DFT results

* Cl at the bcc W Σ5 (310)[001] symmetric tilt GB, one solute atom per 0.79 nm²: DFT-PBEsol (remark: the same calculation in r2SCAN missed its lab check) segregation energy at the most stable site, relative to a substitutional site in bulk W (negative = favorable segregation) -2.04 eV